Calculated properties

| crystal | symmetry | system | theory | remark | result |
|---|---|---|---|---|---|
| In5 Sr1 Y4 | P4/mmm, no. 123 | - | DFT (PBEsol) | - | C33 66.82 GPa; C44 45.72 GPa; ν (Hill average) 0.330 |
| F1 La1 Se1 | P6$_3$/mmc, no. 194 | - | DFT (PBEsol) | - | mean atomic volume 20 Å³/atom |
| In1 Na1 Se2 | R$\bar{3}$m, no. 166 | - | PBE0@PBE | - | theoretical E$_{gap}$ 2.5 eV |
| Ca1 Cu2 Ga2 Sc1 | P$\bar{3}$m1, no. 164 | neutral point defect V$_{Ca}$, 36-site supercell | hybrid DFT (HSE06) | - | density of states within about 0.4 eV of the Fermi energy 0.406 states/eV per atom |
| Ge5 Te6 | C2/m, no. 12 | - | DFT (PBEsol) | - | lowest ω$_{opt}$(Γ) (< 0 if imaginary) 37.61 cm⁻¹ |
| Ag1 Au3 La2 | Fmmm, no. 69 | - | r²SCAN+SOC | - | density of states within about 0.4 eV of the Fermi energy 0.697 states/eV per atom |
| BaNiSi | - | (001) film, about 8 Å thick (on the ordered crystal's own axes), with Ge for the outermost Si | DFT (r2SCAN) | - | density of states within about 0.2 eV of the Fermi energy 0.765 states/eV per atom |
| Mg3WN4 | C2/m | - | PET-OMat-S+D3(BJ) (machine-learned potential) | - | ΔH$_f$ -1.0 eV atom⁻¹ |
| Al2 C4 Nb5 Ti1 | P$\bar{3}$m1, no. 164 | neutral point defect Ti$_{Al}$, 48-site supercell | hybrid DFT (HSE06) | - | density of states within about 0.4 eV of the Fermi energy 0.269 states/eV per atom |
| Au4 Pd1 Sc1 | - | thin (010)-oriented layer, slab thickness of about 9 Å, surface indexed in the ordered cell | DFT (r2SCAN) | - | workfunction 4.9 eV |
| Ba3 Ca1 O9 Rh2 | P$\bar{3}$m1, no. 164 | point defect Al$_{Rh}$, 1 out of 4 | DFT (PBEsol) | - | length of lattice vector a 5.741 Å; c-axis lattice parameter 7.108 Å; mean distance between the dopant and its 6 nearest neighbours 1.944 Å; volumetric strain based on volume per atom -0.544 % |
| Ge2 Sc5 Te2 | Cmce, no. 64 | neutral point defect V$_{Sc}$ (14-fold site), 36 atoms per supercell, pure elements as reference | DFT (r2SCAN) | - | defect formation enthalpy ΔH$_f$ 1.4 eV |
| As3 La4 Se1 | P2/c, no. 13 | neutral point defect V$_{Se}$, 32 atoms per supercell, pure elements as reference | DFT (r2SCAN) | - | defect formation enthalpy ΔH$_f$ 5.3 eV |
| K2 Pd3 Se4 | Fmmm, no. 69 | - | DFT (PBEsol) | without LO-TO splitting | highest-frequency Γ mode without LO–TO splitting 258 cm⁻¹ |
| Au2 Cu1 Sc3 | P$\bar{3}$m1, no. 164 | - | PET-OMAD-S (machine-learned potential) | - | arithmetic mean of the Voigt and Reuss shear moduli 38.46 GPa; Young's modulus (Voigt–Reuss–Hill average) 102.6 GPa; C11 165.8 GPa; C12 78.56 GPa; C13 68.68 GPa; C33 165.6 GPa |
| F6 K2 U1 | P$\bar{6}$2m, no. 189 | point defect Ca$_{K}$, 16.7% Ca-doped | r²SCAN-L | - | theoretical max. energy gap near E$_F$ 3.706 eV; theoretical HOMO-LUMO gap 0.000 eV |
| C2 Hf3 N5 Nb4 | Cm, no. 8 | neutral point defect V$_{N}$ (site 3 of 5), 42 atoms per supercell, pure elements as reference | DFT (PBEsol) | - | defect formation enthalpy ΔH$_f$ 2.8 eV |
| Pt1 Rh2 V1 | Ama2, no. 40 | (1 0 0) facet, 4.3 Å thick film | DFT (r2SCAN) | - | density of states within about 0.2 eV of the Fermi energy 1.316 states/eV per atom |
| S1 Se3 Zn4 | Cm, no. 8 | neutral point defect S$_{Se}$ (site 2 of 3), 32 atoms per supercell, pure elements as reference | PET-OMAD-S (machine-learned potential) | - | defect formation enthalpy ΔH$_f$ -0.3 eV |
| Cs5 Cu1 Sb2 | R$\bar{3}$m, no. 166 | - | DFT (PBEsol) | - | Debye temperature Θ$_D$ from the average sound velocity 98.84 K |
| Ca1 O5 V2 | Pmmn, no. 59 | point defect Mn$_{V}$, 1 out of 8 | DD-RSH-CAM | doubtful | theoretical max. energy gap near E$_F$ 3.392 eV |
| Ag2 In1 Y3 | P4/mmm, no. 123 | - | r²SCAN+SOC | doubtful: it includes the strain energy of another functional's geometry | ΔH$_f$ -0.4 eV atom⁻¹ |
| Ca2CrTaO6 | C2/m | Pb substituting for Cr, 1 in 4 | hybrid DFT (HSE06) | not the ground state; doubtful: it includes the strain energy of another functional's geometry | substitutional energy 6.4 eV |
| Ge4 Hf4 Ni1 | C2/m, no. 12 | (1 1 0) facet, 10.4 Å thick film | DFT (r2SCAN) | - | mean nearest-neighbour (NN) spacing 2.551 Å; slab thickness between the outermost nuclei 10.31 Å; minimum interatomic distance 2.350 Å |